Compound  Space group  Theory  Remark  Result
monoclinic As4Ca3Ge2  P21/c  r²SCAN+rVV10  without LO-TO splitting  highest optical phonon frequency at Γ 294 1/cm
Zn2GeSe4  I-4  HSE  -  E_form -0.62 eV per atom